First-principles data

According to LDA, tetragonal germania has a theoretical band gap of 1.3 eV. Measurements on it find an optical gap of 5.35 eV (rutile, direct-allowed transition).